Computed values

We ran r²SCAN+SOC on a (11-20)-oriented surface of Mo₂TaC [No. 194] (7.5 Å film) and found that its computed electronic band gap is 0.00 eV.
We ran SevenNet-0 (machine-learned potential) on Al₂Ga₂Co₃ [No. 166] (remark: without LO-TO splitting) and found that its highest Γ-point phonon frequency is 313 cm⁻¹.
When ZnPd₂RuSc₄ [No. 12] is calculated with GGA-PBEsol, the average DOS within approximately ±0.4 eV of the Fermi level is 0.603 states/eV per atom.
When oxygen substituting for boron (O_B) in W₂B [No. 140] (12.5% O) is calculated with GGA-PBEsol, the average DOS within approximately ±0.4 eV of the Fermi level is 0.612 states/eV per atom.
When aluminum substituting for gallium (Al_Ga) (site 1 of 3) in Ga₄Zn₃AuY₂ [No. 21] (1 in 12) is calculated with GGA-PBEsol, the average DOS within approximately ±0.4 eV of the Fermi level is 0.321 states/eV per atom.
When bismuth substituting for germanium (Bi_Ge) in Cu₇Ge [No. 225] (1 in 4) is calculated with r²SCAN, the unit cell dimension a is 7.324 Å, the mean distance between the dopant and its 12 nearest neighbours is 2.698 Å and the change in average atomic volume is 3.387 %.
When AgTeI [No. 12] is calculated with GGA-PBEsol, the average electron effective mass is 0.20 m₀.
We ran r²SCAN+D3(BJ) on a (101)-oriented surface of Zn₅Sc₄Ca [No. 123] (6.6 Å film) and found that its specific surface energy is 1.72 J m-2.